DFT results

ordered MoS<sub>1.5</sub>Se<sub>0.5</sub> (P3m1, No. 156) by GLLB-SC => hole eff. mass (directional harmonic avg.) 0.793 mₑ
TaWSe4 (P-6m2) by PBE+D3(BJ) => V/N 20.5 Å3/atom